{"formula": "PtZr₂HfTe₈", "sg": "P3m1", "case": "Se dopant on a Te site (Se_Te) (site 3 of 8), substituted fraction x = 1/32", "xc": "HSE06+D3(BJ)", "density of electronic states g(E) within roughly 0.4 eV on either side of the Fermi level [states/eV per atom]": 0.185}
{"formula": "MoWSSe₃", "sg": "Pmm2", "case": "P dopant on a S site (P_S), substituted fraction x = 1/8", "xc": "r²SCAN+D3(BJ)", "lattice constant a [Å]": 3.279, "b lattice parameter [Å]": 12.74, "c lattice constant [Å]": 5.671, "⟨d⟩ from the doped site to its 3 NNs [Å]": 2.424, "change in cell volume per atom [%]": -0.643}